Simulation summary

W replacing Zr (site 1 of 2) in tetragonal ordered Hf₀.₂₅Zr₀.₅Ti₀.₂₅N (P4mm) (1 in 8) was studied in DFT (PBEsol), where its DOS within ~0.4 eV of E_F equals 0.363 states/eV per atom.